DFT results

| compound | space group | case | functional | remark | result |
|---|---|---|---|---|---|
| trigonal ScAl2N3 | #164 | (10-10)-oriented surface, 9.1-Å-thick slab | HSE06 | - | computed E_g (direct) 2.369 eV |
| Pb5SSe2Te2 | R3m | (11-20) surface, 4.4 Å film | PBEsol | - | mean NN distance 2.821 Å; slab thickness between the outermost nuclei 2.430 Å; minimum interatomic distance 2.697 Å |
| hexagonal MoVS4 | #187 | point defect Sc_V, 1 of 4 replaced | PBE+D3(BJ) | - | D(E) averaged from about 0.4 eV below to about 0.4 eV above E_F 0.359 states/eV per atom; total spin magnetic moment of the cell 0.001 μ_B; largest local magnetic moment (spin contribution) 0.000 μ_B |
| hexagonal AgCuAl2O4 | #187 | point defect V_Ag^0, 32 atoms per supercell, pure elements as reference | r²SCAN | doubtful: it includes the strain energy of another functional's geometry | E_form 1.1 eV |
| orthorhombic HfTiGe2Si2 | #22 | - | PBEsol | - | lattice parameter a 5.000 Å; lattice constant b 8.551 Å; c lattice constant 8.806 Å; crystallographic density D_x 7.547 g/cm^3; mean NN distance 2.620 Å; minimum interatomic distance 2.609 Å |
| orthorhombic GeSiO4 | #20 | (110)-oriented surface, 5.0-Å-thick slab | PBE | - | ionization energy 8.4 eV |
| monoclinic Be2Al3GaO8 | #6 | point defect V_O^0 (site 6 of 8), 42 atoms per supercell, pure elements as reference | PW91 | doubtful: it includes the strain energy of another functional's geometry | E_form 6.7 eV |
| rhombohedral GeSi5N8 | #166 | - | PBEsol | - | lattice parameter a 5.528 Å; c lattice constant 13.61 Å |
| vacancy-ordered double perovskite Rb2WCl6 | - | point defect V_Rb^0, 36-atom supercell | PBE | doubtful: the average over energy may be far from the value at the Fermi level itself, and can even change the other way | D(E) averaged from about 0.4 eV below to about 0.4 eV above E_F 0.753 states/eV per atom |
| hexagonal Ta2NbN3 | #190 | (10-10)-oriented surface, 9.1-Å-thick slab | r²SCAN | - | D(E) averaged from about 0.2 eV below to about 0.2 eV above E_F 0.374 states/eV per atom |
| Bi2S3 | R-3m | sheet, 1 layer | rev-vdW-DF2 | doubtful: it includes the strain energy of another functional's geometry | formation energy -0.4 eV per atom |
| monoclinic ZrSn2S3Se3 | #8 | 2D sheet, 2 ML | LDA | doubtful | ionization energy 6.0 eV |